| Crystal | Space group | System | Method | Remark | Result | measured |
|---|---|---|---|---|---|---|
| trigonal GaB2P3 | P3m1, No. 156 | - | PBEsol | - | V/N 14.1 A^3/atom | - |
| rhombohedral ordered Hg0.5Zn0.5Te | R3m, No. 160 | - | PBEsol+U | - | V/N 31.0 A^3/atom | - |
| cubic magnesium hafnium phosphide (MgHf3P4) | Pm-3m, No. 221 | - | MACE-MPA-0 (machine-learned potential) | without LO-TO splitting | maximum zone-center phonon frequency (no LO-TO splitting) 320 1/cm | - |
| orthorhombic intermetallic V5Ni | Cmmm, No. 65 | under 6 GPa pressure | PET-OMat-S (machine-learned potential) | - | V/N 12.6 A^3/atom | - |
| Ca4Sn2Te3Se3 | C2/m | - | r2SCAN | - | hole effective mass mh* harmonically averaged over directions 0.392 m_e; mixing enthalpy with respect to P-3m1 Ca2SnTe3 and P-3m1 Ca2SnSe3 26.30 meV/atom | - |
| monoclinic lead bismuth niobium oxide (Pb2BiNbO6) | C2/m, No. 12 | - | LDA | - | effective mass of electrons 0.43 m_e | - |
| wurtzite BeO | P63mc | +6.75% shear strain between [1-100] and [11-20] | HSE06 | - | theoretical direct gap Eg,dir 9.371 eV | unstrained BeO (P63mc): band gap 10.59 eV (ground-state structure, not zinc-blende) |
| tetragonal Al2CS | I-42d, No. 122 | - | HSE06 | - | theoretical energy band gap 2.52 eV | - |
| MgAuAgIn | F-43m | on the lattice of MgIrAgIn | AM05 | - | DOS within ~0.2 eV of EF 0.204 states/eV per atom; average band velocity magnitude at EF 13.89 10⁵ m/s | - |
| cubic AgSF6 | Fm-3m, No. 225 | - | MS1 | - | theoretical energy band gap 0.00 eV | - |
| PdO2 | P63mc | - | PET-OMat-S+D3(BJ) (machine-learned potential) | without LO-TO splitting | maximum zone-center phonon frequency (no LO-TO splitting) 587 1/cm | - |
| α-rhombohedral elemental boron | - | +0.75% uniaxial strain parallel to [11-20] | PBEsol | - | total (electronic + ionic) dielectric constant 9.6 | unstrained B (β-rhombohedral, R-3m): static permittivity 10.6 |
| hexagonal ordered Mo0.5W0.5N | P-6m2, No. 187 | - | r2SCAN+SOC | - | V/N 11.7 A^3/atom | - |
| trigonal barium strontium niobium oxide (Ba3SrNb2O9) | P-3m1, No. 164 | biaxially strained by -4.5% in the (10-10) plane | HSE06 | - | theoretical direct gap Eg,dir 4.405 eV; energy difference ΔE with respect to the unstrained lattice 35.66 meV/atom; average in-plane normal stress (+ tensile, − compressive) -8.271 GPa | - |
| trigonal yttrium silver selenide (YAgSe2) | P3m1, No. 156 | - | LDA | - | average ε∞ 8.459; zero-frequency electronic refractive index (directional average) 2.908; optical anisotropy Δn (ne − no) -0.043 | - |
| GeSe2 | P63mc | -3% biaxial strain in the (0001) plane | LDA | - | V/N 20.9 A^3/atom | - |
| orthorhombic intermetallic TaPt | Pmma, No. 51 | +2% uniaxial strain parallel to [001] | r2SCAN | - | V/N 16.3 A^3/atom | - |
| ScSn2 | Cmcm | - | r2SCAN+D3(BJ) | - | V/N 23.1 A^3/atom | - |
| monoclinic KCdClBr2 | P2_1/m, No. 11 | - | WC | - | effective mass of electrons 0.38 m_e | - |
| rock salt NaCl | - | biaxially strained by +2.4% in the (110) plane | PET-OMAD-S (machine-learned potential) | - | energy difference ΔE with respect to the unstrained lattice 3.762 meV/atom; average in-plane normal stress (+ tensile, − compressive) 1.104 GPa | - |
| monoclinic copper aluminum gallium sulfide (Cu4AlGaS6) | Cm, No. 8 | biaxially strained by +1.2% in the (001) plane | r2SCAN | - | DOS within ~0.4 eV of EF 0.523 states/eV per atom; energy difference ΔE with respect to the unstrained lattice 2.470 meV/atom; average in-plane normal stress (+ tensile, − compressive) 1.844 GPa | - |
| triclinic indium gallium aluminum oxide (In5GaAl2O12) | P1, No. 1 | - | DD-r2SCANH | - | theoretical energy band gap 4.62 eV | - |
| cubic barium cerium ruthenium oxide (Ba2CeRuO6) | Fm-3m, No. 225 | - | PBEsol | without LO-TO splitting | maximum zone-center phonon frequency (no LO-TO splitting) 713 1/cm | - |
| VTe2 | P-3m1 | - | PBEsol+DMFT | - | largest lasting magnetic moment of any d shell in the paramagnetic regime 1.221 μ_B; max. instantaneous d moment 2.204 μ_B; quasiparticle mass enhancement 2.237 | - |
| GeSi5 | I-4m2 | -2% uniaxial strain along [110] | r2SCAN | - | lowest zone-center optical phonon frequency (negative if imaginary) 122.6 1/cm; directionally averaged lattice thermal conductivity κL at 300 K 69.53 W/(m K); κL (⊥ c, 300 K) 75.99 W/(m K); average lattice thermal conductivity of the isotopically pure crystal at 300 K 77.40 W/(m K) | - |
| tetragonal ordered MgS0.5Se0.5 | P-4m2, No. 115 | biaxially strained by +0.5% in the (100) plane | r2SCAN | - | energy difference ΔE with respect to the unstrained lattice 0.330 meV/atom; average in-plane normal stress (+ tensile, − compressive) 0.467 GPa | - |
| orthorhombic ordered Hf0.25Ti0.75C | Cmmm, No. 65 | - | PBEsol | - | lowest zone-center optical phonon frequency (negative if imaginary) 199.0 1/cm; EPC constant λ 0.212; mean free path of electrons at 300 K 19.61 nm | - |
| tetragonal intermetallic Pd2InSn | P4/mmm, No. 123 | - | vdW-DF-cx | - | formation enthalpy -0.45 eV/atom | - |
| tetragonal beryllium zinc selenide (BeZnSe2) | P-4m2, No. 115 | - | r2SCAN | - | theoretical energy band gap 3.02 eV | - |
| cubic intermetallic HfIrGa | F-43m, No. 216 | - | LAK | - | DOS within ~0.2 eV of EF 1.464 states/eV per atom; average band velocity magnitude at EF 2.471 10⁵ m/s | - |
| cubic intermetallic YTaAl4 | F-43m, No. 216 | in the ScTaAl4 lattice | BEEF-vdW | - | DOS within ~0.2 eV of EF 0.305 states/eV per atom | - |
| orthorhombic barium indium aluminum germanide (BaInAl2Ge) | Imm2, No. 44 | - | r2SCAN | - | DOS within ~0.2 eV of EF 0.311 states/eV per atom; isotropically averaged Drude plasma energy 4.200 eV; directionally averaged resistivity–mean free path product 23.19 10⁻¹⁶ Ω m² | - |